{"formula": "Si", "sg": "Fd-3m", "case": "under a constant hydrostatic tension of 2 GPa, in shear on (111) along [11-2], other stresses relaxed, stress and strain counted from the hydrostatic state", "xc": "r²SCAN", "separation of the neighboring silicon atoms pulled apart most when sheared to 38.5% strain [Å]": 2.447, "separation of the neighboring silicon atoms pulled apart most when sheared to 42% strain [Å]": 2.455, "separation of the neighboring silicon atoms pulled apart most when sheared to 45.5% strain [Å]": 2.463}
{"formula": "CoSi2 (cobalt disilicide)", "sg": "Fm-3m, No. 225", "case": "fluorite lattice, [100] tensile loading under constant 8 GPa hydrostatic confinement, all other strains free to relax, stress and strain as increments from the hydrostatic preload", "xc": "r²SCAN", "remark": "run without spin, though a magnetic state lies lower at the highest stress", "bond length d of the most stretched Si–Si pair at a tensile strain of 12.5% [Å]": 2.952}
{"formula": "MoSi2 (molybdenum disilicide)", "sg": "I4/mmm, No. 139", "case": "C11b-type structure, tensile axis [100], uniaxial stress state", "xc": "r²SCAN", "bond length d of the most stretched Si–Si pair at a tensile strain of 0% [Å]": 2.628, "bond length d of the most stretched Si–Si pair at a tensile strain of 1% [Å]": 2.635, "bond length d of the most stretched Si–Si pair at a tensile strain of 2.5% [Å]": 2.646, "bond length d of the most stretched Si–Si pair at a tensile strain of 5% [Å]": 2.666, "bond length d of the most stretched Si–Si pair at a tensile strain of 7.5% [Å]": 2.686, "bond length d of the most stretched Si–Si pair at a tensile strain of 10% [Å]": 2.708}